PBEsol predicts that Ac1 La1 in P4/mmm has a K0 of 27 GPa.